Task: estimate the r²SCAN result for AgWO3 in Pm-3m, cubic.
Answer: ratio of the second-greatest to the greatest of the three principal plasma energies 1 and redness a* less yellowness b* -20